Simulation summary

| crystal | symmetry | theory | heat of formation [eV/atom] |
|---|---|---|---|
| NiAuCu2Sn8 | I4/mmm | HSE06 | -0.02 |